Computed values

Calculations on B hopping along Si²⁺-O-Si³⁺ at a Si(001)/SiO2 interface, model B (across 19: Si-O-Si 148°) at -1.2% strain with HSE yield a formation energy relative to the atom in crystalline Si of 3.11 eV, an energy change in the hop of 0.490 eV and a migration barrier of 1.60 eV.
With CCSD(T) at the basis limit, we obtain for the GeH₂ + H₃Si–OH insertion reaction an insertion barrier of 27.13 kJ/mol and a reaction energy of -93.03 kJ/mol.
With r2SCAN (VASP, free layers: 2, k points: 12, layers: 4), we obtain for O/Rh/Rh/Ru(0001) a O adsorption energy at 1/4 ML of -2.29 eV, a O adsorption energy from 1/4 to 1/2 ML of -1.50 eV and a O adsorption energy from 1/2 to 1 ML of -0.8 eV.
Calculations on the Ga-doped a-Ti₀.₅₀Si₀.₅₀/Si contact (sample 3, dopant on Si site 1 in the film, coordination 4 Ti + 3 Si) with HSE06 + spin-orbit coupling yield a segregation energy from the bulk of -1.14 eV and a shift of the electron barrier of 0.041 eV.
Calculations on the Σ5(210) boundary of copper with its most spacious atomic site left vacant with LDA (CP2K, on a learned potential's structure, transmission mesh ang: 130) yield a specific resistance of 0.132 fΩ m².
Calculations on the Si₀.₅Ge₀.₅/amorphous Ti₀.₆₂(Si,Ge)0.38 interface (sample 2) with P in place of Si at site 1 of layer 3 (neighboring atoms: 1 Ge and 3 Si) with r2SCAN (VASP, unrelaxed) yield a segregation energy from the bulk of -0.56 eV and a shift of the electron barrier of -0.534 eV.
Calculations on substitutional Sb on Ge site 4 in atomic layer 3, with 4 Si as nearest neighbours, at an amorphous Ni₀.₅₀(Si,Ge)0.50 contact to Si₀.₅Ge₀.₅ (sample 2) with r2SCAN (VASP, unrelaxed, k points: 4, spin orbit: False) yield a segregation energy from the bulk of -0.71 eV and a shift of the electron barrier of -0.605 eV.
Calculations on a +7%-strained platinum (111) surface with adsorbed O atoms with RPA (GPAW) yield a O adsorption energy from 1/2 to 1 ML of -0.75 eV.